First-principles data

- W on Hf's site near the interface of amorphous HfO2 on monolayer WSe2, 1.8 Å into the amorphous HfO2 from interface 1, at a site bonded to 5 O: HSE06+D3(BJ) (remark: one site in one model; one charge is only metastable; includes a wider rearrangement of the stack; not converged with the cell's size; this method missed its lab check) optical (-2 → -1) transition level above the monolayer WSe2 VBM 0.86 eV, relaxation energy after the vertical transition from charge -2 to -1 0.90 eV, mass-weighted displacement ΔQ between charge states -1 and -2 3.9 amu^½ Å